Simulation summary

When Cmcm TiSi2(010) on Im-3m W(100) is calculated with r2SCAN+rVV10, the W_sep is 5.17 J/m², the shortest nearest-neighbour distance across the interface is 2.45 Å and the interfacial contact potential is 0.953 eV.

We ran r2SCAN+rVV10 on the Pb2OClF (001) [Cmme]/BeO (10-10) [P63mc] interface and found that its W_sep is 0.758 J/m², its shortest nearest-neighbour distance across the interface is 1.59 Å and its interfacial dipole is -0.303 eV.

When Fm-3m Al(110) on Cmcm InPO4(112) is calculated with r2SCAN+rVV10 (remark: this method failed a lab check: work of separation), the W_sep is 1.65 J/m².

When the SnO2 (100) [P42/mnm]/Si3N4 (10-10) [P31c] interface is calculated with r2SCAN+rVV10, the W_sep is 4.53 J/m², the shortest nearest-neighbour distance across the interface is 1.60 Å and the interfacial dipole is -0.952 eV.